| Compound | Case | Method | Remark | C_Q(¹⁷O) [MHz] | η (EFG) |
|---|---|---|---|---|---|
| am-InGaZnO₄ | O atom (bonded to 3 In and 1 Zn; 2.80 Å from the defect) at an O vacancy (charge +2; the missing O was bonded to 3 In and 1 Ga; nearest metals In at 2.2 Å, Ga at 2.4 Å, In at 2.4 Å, In at 2.6 Å and Ga at 3.4 Å) | r²SCAN | such values missed their lab check; a learned potential made the glass | 3.38 | 0.39 |